Calculated properties

[r²SCAN+rVV10] cesium lithium beryllium oxide CsLiBe2O3 (Cm): mean atomic volume = 16 Å³ per atom
[r²SCAN+U] Sr2FeRuO6 (P21/c): total magnetic moment per atom = 0.0 μB/atom
[r²SCAN+U+rVV10] manganese oxide Mn2O3 (C2/m): total magnetic moment per atom = 0.0 μB/atom
[DFT (r2SCAN)] strontium yttrium rhenium oxide Sr2YReO6 (P21/c): density = 6.55 g/cm3, energy relative to the most stable decomposition products = 19 meV per atom, atomisation energy per atom = 6.13 eV/atom
[r²SCAN+rVV10] titanium manganese antimonide TiMnSb2 (P-3m1): largest atom-resolved magnetic moment = 3.89 μB, μ0M = 0.60 T, abs((N_↑ − N_↓)/(N_↑ + N_↓)) at EF = 6 %, energy gain of the FM state over the most stable alternative spin configuration = 31 meV per magnetic atom
[r²SCAN+rVV10] Se11Br2 (C2): density = 4.69 g/cm3, energy relative to the most stable decomposition products = 14 meV per atom, atomisation energy per atom = 2.53 eV/atom
[hybrid DFT (HSE06)] calcium silver iodide CaAgI3 (C2/m): computed band-gap energy = 3.9 eV
[GW (G0W0@r²SCAN)] Ruddlesden-Popper Sr2ZrO4: computed band-gap energy = 5.4 eV
[HSEsol] Sr3SbBr3 (Pm-3m): mean atomic volume = 37 Å³ per atom
[hybrid DFT (HSE06)] sodium titanium oxide Na2TiO3 (Cmc21): computed band-gap energy = 5.8 eV
[r²SCAN+rVV10] barium silver silicide BaAgSi (P-6m2): total magnetic moment per atom = 0.0 μB/atom
[r²SCAN+U] NeFeF3 (Pm-3m): ΔEf = -2.1 eV/atom